Computed values

compound	symmetry	system	method	remark	energy of substitution [eV]
tetragonal Be2CuGaTe4	I-42m	Se_Te, site fraction 1/16	PET-OMat-S (machine-learned potential)	-	-0.43
monoclinic GeSi13	Cm	Ga_Si (site 7 of 7), site fraction 1/65	vdW-DF2	doubtful: it includes the strain energy of another functional's geometry	0.50
paramontroseite O2V	-	Pt_V, site fraction 1/8	DFT-r2SCAN	-	6.12
L12 Au3Cu	-	Ge_Au, site fraction 1/24	DFT-r2SCAN	-	0.63
orthorhombic InS	Pnnm	Pd substituting for S, 1 in 16	DFT-PBEsol	-	1.43
monoclinic Al3GaN2P2	Cm	C_N (next to 3 Al and 1 Ga), site fraction 1/8	PET-OMat-S (machine-learned potential)	-	2.06
monoclinic S2Se2SnZr	Cm	Bi_Sn (5-fold site), site fraction 1/4	DFT-r2SCAN	-	0.77
L12 NbRu3	-	Sc_Nb, site fraction 1/8	DFT-PBEsol	doubtful	0.48